* BaCu(CO₃)₂ (space group P1̄, triclinic): r2SCAN (remark: has imaginary modes) softest phonon mode frequency (negative if unstable) -15 cm^-1, frequency of the highest phonon mode 1606 cm^-1, maximum longitudinal phonon frequency at the Gamma point 1601 cm^-1
* CaRhF₅ (space group C2/c, monoclinic): r2SCAN (remark: has imaginary modes) softest phonon mode frequency (negative if unstable) -47 cm^-1, frequency of the highest phonon mode 670 cm^-1, maximum longitudinal phonon frequency at the Gamma point 670 cm^-1